DFT results

the Al vacancy on Al-terminated fluorite AuAl2(111) (ideal cut, lowest-energy termination) was studied in r²SCAN (remark: not checked against measurements; this ideal face wouldn't be stable in equilibrium), where its Vineyard prefactor equals 33 THz and its absolute value of the transition-state imaginary frequency equals 1.0 THz.
the Al adatom on Al-terminated D513 Ni2Al3(0001) (ideal cut, lowest-energy termination) was studied in r²SCAN (remark: not checked against measurements; uses lower magnetic states in which it wasn't relaxed; this ideal face wouldn't be stable in equilibrium), where its Vineyard prefactor equals 12 THz and its absolute value of the transition-state imaginary frequency equals 2.2 THz.